Calculated properties

- tantalum tungsten sulfide TaWS4 (space group R3m), substitutional Bi on the S site (site 4 of 4), 1 out of 16: HSE12s near-Fermi-level density of states (DOS, window half-width ≈ 0.4 eV) 0.185 states/eV per atom